r2SCAN gives a Zn atom (with a share of the trapped electrons; neighbours O at 1.94, 1.99 and 1.99 Å; nearest metal Ga at 2.55 Å; 1.75 Å from the defect) at an O vacancy (charge 0; the missing O was bonded to 1 In, 1 Ga and 2 Zn; nearest metals Ga at 1.6 Å, Zn at 1.8 Å, In at 2.2 Å, Zn at 2.6 Å and Ga at 3.5 Å) in amorphous InGaZnO4 of low density (5.53 g/cm³) (remark: a learned potential made the glass) a gain of s electrons in the atom's sphere (relative to the same atom without the defect) of 0.05.